DFT results

Task: estimate the r2SCAN meta-GGA result for In3AuCa3Ge2(10-10) surface [#189] (19.0 Å slab).
Answer: mean nearest-neighbor separation 2.886 Å, slab thickness between the outermost nuclei 17.88 Å and min. internuclear distance 2.729 Å

Task: estimate the HSE06 hybrid DFT result for CuZr2Ge4 [#63].
Answer: electronic density of states near the Fermi level (within about 0.4 eV) 0.237 states/eV per atom